DFT results

orthorhombic gallium aluminum nitride GaAl$_2$N$_3$ in Immm, no. 71, at 2 GPa
functional: r2SCAN
remark: without LO-TO splitting
highest phonon wavenumber at q = 0 (without LO–TO splitting): 681 1/cm

NaAg3ZrSe4 in P-43m
functional: optB88-vdW
calculated band-gap energy: 1.07 eV

trigonal Pt$_3$Ag$_2$Cu intermetallic in P$\bar{3}$m1, no. 164
functional: LDA
mean atomic volume: 14.5 Å^3/atom

orthorhombic radium strontium telluride Ra$_3$SrTe$_4$ in Cmmm, no. 65
functional: PBEsol
ΔE$_f$: -1.66 eV atom⁻¹

rhombohedral Y$_2$ZnFe$_3$ intermetallic in R$\bar{3}$m, no. 166
functional: r2SCAN
remark: doubtful
frequency of the lowest Γ-point optical mode (negative values denote imaginary frequencies): 99.67 1/cm

B2 CoGa
functional: PBEsol
remark: without LO-TO splitting
highest phonon wavenumber at q = 0 (without LO–TO splitting): 244 1/cm

monoclinic potassium thallium indium bromide KTl$_2$InBr$_4$ in P2/m, no. 10, -0.8% biaxial strain in the (100) plane
functional: r2SCAN
energy relative to the unstrained structure: 0.219 meV per atom
mean in-plane normal stress in the tension-positive convention: -0.120 GPa

tetragonal AgH$_4$MoNO$_4$ in I$\bar{4}$, no. 82
functional: HSE06+D3
frequency of the lowest Γ-point optical mode (negative values denote imaginary frequencies): -103.5 1/cm

orthorhombic hafnium zirconium titanium nitride HfZr$_2$TiN$_4$ in Cmmm, no. 65
functional: mTASK
near-Fermi-level density of states (DOS, window half-width ≈ 0.2 eV): 0.363 states/eV per atom

NaScGeBr3Cl3 in P1
functional: LAK
remark: doubtful
CBM effective mass: 6.01 m_e

tetragonal gallium telluride Ga$_2$Te$_5$ in I4/m, no. 87, -1.2% uniaxial strain along [001]
functional: PBEsol
mean atomic volume: 29.9 Å^3/atom

cotunnite HfO$_2$ in Pnma, no. 62, -2% uniaxial strain along [010]
functional: PBEsol
energy relative to the unstrained structure: 3.613 meV per atom
axial stress under uniaxial loading (tensile positive): -5.985 GPa